DFT results

formula, system, theory, remark, result
"methylated amorphous SiO2 (a model of SiOCH), with 2.8 Si-CH3 and 1.4 OH per nm², carrying the product of O-H* + Ru(EtCp)2 → O-Ru(EtCp)* + EtCpH", "reaction Ru(EtCp)* + H2 → RuH* + EtCpH, at a gas pressure of 10 Pa, in a 1.45 nm² simulation cell", transition-state theory on HSE06-D3(BJ)//r2SCAN+rVV10, "not checked against measurements; a lower path may exist; a spin crossing wasn't calculated; one patch of a glass that a learned potential made; the precursor's own reaction is doubtful; the product can fall back, so it assumes a further step that takes 1 s; the slab may have a lower form", "log10 of the net rate per site in s⁻¹, ignoring competing reactions (150 °C) -26.3; log10 of the net rate per site in s⁻¹, ignoring competing reactions (250 °C) -20.6; log10 of the net rate per site in s⁻¹, ignoring competing reactions (350 °C) -15.9; log10 of the net rate per site in s⁻¹, ignoring competing reactions (450 °C) -12.5"
TiN(100) (clean surface), "reaction [C2H3O2]* + Ru(C6H6)(chd) → [C2H3O2]Ru(C6H6)* + chd (Ru(C6H6)(chd) = (benzene)(1,3-cyclohexadiene)ruthenium) at a full inhibitor layer of acetic acid (bound by AcOH → C2H3O2* + ½ H2; 5.6 per nm²), less one molecule per cell,, at a gas pressure of 10 Pa, in a 1.78 nm² simulation cell", transition-state theory on optB88-vdW//r2SCAN+rVV10, "not checked against measurements; from a constrained structure, not a true saddle; its electronic state is in doubt; the final products' energy is unknown; with estimated vibrations", "log10 of the net rate per site in s⁻¹, ignoring competing reactions (150 °C) -35.7; log10 of the net rate per site in s⁻¹, ignoring competing reactions (250 °C) -29.0; log10 of the net rate per site in s⁻¹, ignoring competing reactions (350 °C) -24.5"